Computed values

compound  space group  case  method  theoretical minimum direct band gap [eV]
ordered Ge0.5Si0.5O2  Fdd2  uniaxial [001] strain of -1.5%  HSE06 hybrid DFT  6.483
HfHgS2  R-3m  -  DFT (PBEsol)  0.153